First-principles data

the gas-phase protolysis Sc(Me-amd)Cp2 + N2H4 → Sc(NH2NH)Cp2 + HMe-amd, HMe-amd: N,N'-dimethylacetamidine, Me-amd: N,N'-dimethylacetamidinate by transition-state theory with Eckart tunneling on PBE0-D3(BJ)//ωB97X-D3(BJ) (remark: the same calculation in ωB97M-V missed its lab check on rates; overstated, as the saddle lies below the reactants) => decadic logarithm of the reaction rate constant in cm³ per molecule per second at 100 °C in the high-pressure limit -18.3, decadic logarithm of the reaction rate constant in cm³ per molecule per second at 200 °C in the high-pressure limit -16.1, decadic logarithm of the reaction rate constant in cm³ per molecule per second at 300 °C in the high-pressure limit -15.0, decadic logarithm of the reaction rate constant in cm³ per molecule per second at 400 °C in the high-pressure limit -14.8
amorphous InZnO_x (In/Zn = 1/3), In atom (bonded to 5 O; 3.45 Å from the defect) at an O vacancy with one H 2.5 Å away (charge -1; as H on metal; the missing O was bonded to 1 In and 3 Zn; the metals nearest to the vacant site are Zn at 1.5 Å, Zn at 1.7 Å, In at 2.1 Å, Zn at 2.1 Å and Zn at 3.1 Å) by LAK on r2SCAN geometries (remark: such values missed their lab check, which had only other elements; a learned potential made the glass; it may ionize in a larger cell; metals trap two of the electrons, and in HSE06 such forms are almost never as stable as charge +1) => indium-115 quadrupolar coupling C_Q 195 MHz
wurtzite AlN (space group P6_3mc, #186), Zr_Al-H_i, charge +1, spin 1/2, about Cs symmetry, nucleus: Zr with 5 N at 2.04 to 2.90 Å and 1 H at 2.09 Å, part of the defect, 2.09 Å from the atom with the most spin by r2SCAN on HSE06 geometries (remark: this charge is never the stable one; the sign means little, as η is near 1) => ⁹¹Zr nuclear quadrupole coupling constant (NQCC) -24.7 MHz
near-interface H interstitial in the o-HfO2(100)/a-Al2O3 stack, host a-Al2O3, depth from interface 1: 3.5 Å, bonded neighbors: 1 O at q = +1, 2 Al at q = -1 by HSE06 (remark: one site in one model) => total spin magnetic moment (q = -1) 0.00 μB, d(H–Al), shortest bond of the H atom, q = -1 1.703 Å, q_IAO(H), charge state -1 -0.27 e
amorphous 5:1:6 indium-gallium-zinc oxide, O atom (neighbours Ga at 2.00 Å (which has 5 O), Zn at 2.01 Å (4 O), In at 2.06 Å (4 O), Zn at 2.06 Å (4 O); 1.72 Å from the defect) at an O vacancy (charge +2; the missing O was bonded to 2 In and 2 Zn; nearest metals Zn at 2.2 Å, In at 2.2 Å, Zn at 2.6 Å, In at 2.6 Å and Ga at 3.3 Å) by r2SCAN (remark: not checked against measurements; a learned potential made the glass; without the cell's charged background, about 0.2 eV higher per unit of positive charge; with the core hole its sign may differ) => initial-state contribution to the O 1s binding energy shift from the average over O atoms in the defect-free film 1.18 eV, O 1s binding energy shift in the initial-state approximation, relative to the same atom without the defect 0.99 eV
wurtzite-structure ZnS with 41.7% of its cation sites occupied by Mg, no applied stress, one quasirandom Zn28Mg20S48 supercell, single-domain homogeneous reversal by way of the h-BN-type structure by PBEsol (remark: not checked against measurements) => polarisation switching barrier 208.5 meV per formula unit, energy of the switched state referenced to the as-built state, dopants staying on the same sites -0.1 meV per formula unit
Si_Mg-doped MgZnO2 (Pmc21) at 6.25% site fraction, 1.3×10²¹ Si/cm³, ordered alloy, periodically repeated neutral dopants, lattice constants fixed at the undoped r2SCAN values, no SOC by TASK on r2SCAN geometries (remark: the same calculation in HSE06 missed its lab check) => absorption-edge blueshift of the pristine host in the rigid-band approximation (RBA) at equivalent electron doping 1.508 eV, optical mass for the same number of electrons added to the frozen bands of the undoped host 0.599 m_e, unscreened intraband plasma energy ħω_p of the dopant-free host with the Fermi level rigidly shifted to the same electron density 2.47 eV
4H-SiC (P63mc) at a substitutional S doping level of 7.6×10²⁰/cm³ (1.56% of Si lattice sites), neutral dopants in a periodic supercell, hexagonal site with 4 C neighbours, lattice fixed at the undoped host's r2SCAN values, site symmetry m, without spin-orbit coupling by HSE06 on r2SCAN geometries (remark: not checked against measurements; another form is close in energy, and other methods may prefer it) => computed average in-gap impurity band energy relative to the VBM 1.22 eV, computed low-energy edge of the impurity band in the forbidden gap, measured from the VB top 1.11 eV, computed in-gap impurity band maximum above the valence band edge 1.31 eV, occupancy of the in-gap impurity band 100 %, projection of the in-gap impurity band onto the S atom 22 %, proportion of the impurity-induced gap states on the sulfur atom's nearest neighbours 40 %
H interstitial near the amorphous La2O3/amorphous SiO2 interface, a-La2O3 side, 3.1 Å from interface 1, nearest neighbors 1 La and 1 O (q = +1), 3 La (q = -1) by TASK (remark: one site in one model; a metastable level in HSE06; the H stays a proton, with its electrons on the stack's own atoms; the same calculation in HSE06 missed its lab check) => +1/0 CTL referenced to the VBM of amorphous La2O3 3.83 eV, 0/-1 CTL referenced to the VBM of amorphous La2O3 1.58 eV
O interstitial near the amorphous Al2O3/amorphous InGa3Zn2O8 interface, within amorphous InGa3Zn2O8, 0.2 Å off interface 1, attached to 1 O in charge state q = +2, to 2 Ga and 2 Zn in charge state q = -2 by HSE06 (remark: one site in one model; includes a wider rearrangement of the stack; the defect moves or rebonds away from this site; this method missed its lab check) => +1/0 CTL referenced to the VBM of amorphous InGa3Zn2O8 1.67 eV, CTL (+1/0) depth below the a-InGa3Zn2O8 CBM 1.19 eV, +1/0 CTL referenced to the VBM of amorphous Al2O3 1.41 eV, CTL (+1/0) depth below the a-Al2O3 CBM 4.02 eV
MoS2 (space group P6_3/mmc, #194), 2H structure, tensile strain applied along [2-1-10], other strain components free to relax by r2SCAN+rVV10 (remark: the structure may change to another form before the highest stress) => gap between the layers (at 20% tensile strain) 2.914 Å, gap between the layers (at 22.5% tensile strain) 2.903 Å, gap between the layers (at 25% tensile strain) 2.907 Å
orthorhombic (Pca2_1) Hf0.5Zr0.5O2(001) ferroelectric capacitor with Ti-terminated TiN(111) electrodes at zero bias, 8 cation planes thick, ordered alloy, rock-salt TiN strained to fit the film, single domain, polarization counted from cubic fluorite, with Sn in place of all the outermost cations at its top interface, at the bottom electrode by PBEsol with a finer k-mesh on r2SCAN+rVV10 geometries (remark: the same calculation in r2SCAN+rVV10 missed its lab check; an interface reacted; includes any change in the interface's bonding) => electron barrier change ΔΦ_n upon polarization switching (away from the electrode minus toward it) 0.31 eV
amorphous InZnO_x (In/Zn = 1/5), O atom (neighbours Zn at 1.97 Å (which has 4 O), Zn at 2.01 Å (4 O), Zn at 2.01 Å (4 O), Zn at 2.10 Å (4 O); 2.02 Å from the defect) at an O vacancy (charge +2; the missing O was bonded to 4 Zn; nearest metals Zn at 1.9 Å, Zn at 2.0 Å, Zn at 2.1 Å, Zn at 2.9 Å and Zn at 3.3 Å), broadening of 1 eV, energy axis shifted so the ZnO peak matches experiment by LAK with a full core hole on r2SCAN geometries (remark: not checked against measurements; a learned potential made the glass) => σ_peak (O K-edge absorption, 1st of 2 peaks) 1.23 Mb, O K-edge XAS intensity at the top of peak 2 of 2 (as a cross section) 0.44 Mb
WO3 (space group P2_1/c, #14), Se_O, occupying 4e with 2 W neighbours at an average 1.97 Å by r2SCAN => nearest-neighbor Se-W distance (charge state 0) 2.30 Å, Se dopant offset from the lattice site at q = 0 0.82 Å
interstitial oxygen near the interface of SiO2 on Si3N4, d = 1.5 Å from interface 2 into a-Si3N4, bonding: 3 Si (q = +2), 2 Si (q = -2) by TASK (remark: one site in one model; includes a wider rearrangement of the stack; the defect moves or rebonds away from this site; its depth differs with its charge; the same calculation in HSE06 missed its lab check) => U_eff = E(q+1) + E(q−1) − 2E(q) at q = 0 1.44 eV
silanol-terminated SiO2 (α-cristobalite, (101) face) with 4.9 single ≡Si–OH sites per nm², Fe atom (in FeHO; bonded to O, and to 2 O of the surface) of the adsorbed product of the step O-Fe(C5H5)* + H2O → O-Fe(OH)* + CpH (earlier: FeCp2 binds at O-H and loses Cp as CpH), areal coverage of 0.61 per square nanometer by r2SCAN+rVV10 (remark: the product may have lower forms) => bond length d(Fe-O) 1.83 Å, shortest Fe–O bond length to the surface 1.83 Å, max. Fe-O bond length (adsorbate-substrate) 2.21 Å, height above the topmost non-hydrogen atom of the adsorbate-free surface 0.4 Å
amorphous In-Ga-Zn oxide (In:Ga:Zn = 5:1:3), O atom (bonded to 2 In and 2 Zn; 3.58 Å from the defect) at an O vacancy holding two H (charge +2; as one H on metal and a hydroxyl; the missing O was bonded to 2 In and 2 Zn; nearest metals In at 1.9 Å, Zn at 2.1 Å, Zn at 2.2 Å, In at 2.6 Å and Zn at 3.7 Å) by r2SCAN (remark: not checked against measurements; a learned potential made the glass; without the cell's charged background, about 0.2 eV higher per unit of positive charge; with the core hole its sign may differ) => initial-state contribution to the O 1s binding energy shift from the average over O atoms in the defect-free film -0.01 eV, O 1s binding energy shift in the initial-state approximation, relative to the same atom without the defect 0.04 eV
bare Nb(110), ordered monolayer of the phosphonic acid C6H7O3P (R-PO(OH)2 → RPO3H* + ½ H2, R = phenyl), 3.72 molecules per nm², 2 per cell by r2SCAN+rVV10 on rev-vdW-DF2 geometries (remark: not checked against measurements) => bare-substrate work function 4.67 eV
RhCl(CO)2* → RhCl(CO)* + CO* on Rh(211) precovered with 7.5 O atoms/nm², 1.07 nm² surface supercell by RPBE//rev-vdW-DF2 (remark: the barrier may be too high, as the path starts above the reactants' lowest state; the layer rearranges into a higher form than its reference, and a lower one may exist) => transition-state energy relative to the gas-phase reactant -0.41 eV, ΔΔE_TS (covered − clean, each vs. gas phase) 2.21 eV
wurtzite ZnO (space group P6_3mc, #186), Ba_Zn, charge state 0, orientational average by r2SCAN + T-matrix and Boltzmann transport (remark: this method missed its lab check; may not be converged in the phonon mesh) => defect density threshold for 10% suppression of κ_ph at T = 300 K 4.9e+18 cm^-3, defect density threshold for 50% suppression of κ_ph at T = 300 K 1.2e+20 cm^-3
the gas-phase addition VOCl3 + HI → V(OH)Cl3I by ωB97X-D3(BJ) => net charge on the V atom in reactant 1 by Hirshfeld partitioning 0.45 e, bond distance d(H–I) (reactant 2, reacting bond) 1.61 Å, H–I Mayer bond order in the second reactant (reacting bond) 0.99
monoclinic ZrO2 (space group P21/c), Ga on Zr's site next to a vacancy of O, charge 0, spin 1/2, on the O site with 3 Zr at a mean 2.09 Å, about C1 symmetry, nucleus: Zr with 6 O at 2.04 to 2.26 Å, with the most spin by DD-PBE0 on HSE06 geometries (remark: not checked against measurements; this charge is never the stable one) => ⁹¹Zr nuclear quadrupole coupling constant (NQCC) -54.9 MHz
amorphous 3:1:2 indium-gallium-zinc oxide, O atom (bonded to 4 In; 2.70 Å from the defect) at interstitial H (charge +1; as a hydroxyl; nearest metals Ga at 2.3 Å, In at 2.7 Å, In at 2.7 Å, In at 2.9 Å and In at 2.9 Å) by HSE06 on r2SCAN geometries (remark: such values missed their lab check; a learned potential made the glass; includes a lasting rearrangement of the glass) => ¹⁷O quadrupolar coupling constant C_Q 4.68 MHz
ordered GeSe0.25S0.75 (space group P-1, #2), N_S, ordered alloy, 2i site 3-fold coordinated by Ge, average bond length 2.44 Å, elemental reservoirs by r2SCAN+rVV10 with HSE06 band edges (remark: not checked against measurements) => defect formation energy at mid-gap 1.43 eV, lowest-formation-energy charge state at midgap -1 e